DFT results

1. monoclinic Cu2SiS3 [Cc], +3.6% uniaxial strain along [001], other dimensions held: r²SCAN min. optical phonon freq. at Γ (imag. as negative) 70.57 cm⁻¹
2. rhombohedral Hg6S2Se5Zn [R3m], applied [0001]–[1-100] shear of +2.25%: PET-MAD-S 1.6 (machine-learned potential) min. optical phonon freq. at Γ (imag. as negative) 13.58 cm⁻¹
3. hexagonal RhRu2 [P-6m2]: HSE06 min. optical phonon freq. at Γ (imag. as negative) 85.47 cm⁻¹
4. thoreaulite (O6SnTa2): r²SCAN min. optical phonon freq. at Γ (imag. as negative) 56.45 cm⁻¹
5. tetragonal BCaKN2 [I-4m2]: PET-MAD-S 1.6 (machine-learned potential) min. optical phonon freq. at Γ (imag. as negative) 99.94 cm⁻¹
6. MnAl [Pm-3m], +1.6% biaxial strain in the (110) plane, other dimensions held: LDA min. optical phonon freq. at Γ (imag. as negative) 323.5 cm⁻¹
7. rhombohedral Ga5N4P [R3m]: PET-MAD-S 1.6 (machine-learned potential) min. optical phonon freq. at Γ (imag. as negative) 68.87 cm⁻¹
8. trigonal CuIrNi [P3m1], lattice fixed to that of CoNiCu: MACE-MPA-0 (machine-learned potential) min. optical phonon freq. at Γ (imag. as negative) 114.4 cm⁻¹
9. orthorhombic Ge2SnV [Pmc21]: PBEsol min. optical phonon freq. at Γ (imag. as negative) -93.43 cm⁻¹
10. orthorhombic CsZn2 [Imma]: LDA min. optical phonon freq. at Γ (imag. as negative) -41.64 cm⁻¹
11. cubic CoMgMnNi [F-43m]: PBEsol min. optical phonon freq. at Γ (imag. as negative) 202.9 cm⁻¹
12. monoclinic O7P2Sr2 [C2/m], applied [001]–[010] shear of +2.25%: r²SCAN min. optical phonon freq. at Γ (imag. as negative) 49.44 cm⁻¹, direction-averaged optical dielectric constant 2.568, isotropically averaged refractive index n(λ → ∞) 1.602
13. hexagonal Al3Pt2Y [P6/mmm]: PBEsol min. optical phonon freq. at Γ (imag. as negative) 100.4 cm⁻¹, phonon-induced electrical resistivity parallel to the basal plane at 300 K 34.23 μΩ cm, c-axis electron-phonon resistivity at 300 K 15.16 μΩ cm, electron-phonon coupling constant λ 0.737, electron mean free path (EMFP) at 300 K 7.680 nm
14. rhombohedral RbSeTl [R3m]: PET-OMAD-S (machine-learned potential) min. optical phonon freq. at Γ (imag. as negative) 65.35 cm⁻¹
15. tetragonal Te [P41]: BEEF-vdW min. optical phonon freq. at Γ (imag. as negative) 35.31 cm⁻¹
16. trigonal GePb6Sn5 [P3m1]: PET-MAD-S 1.6 (machine-learned potential) min. optical phonon freq. at Γ (imag. as negative) 13.47 cm⁻¹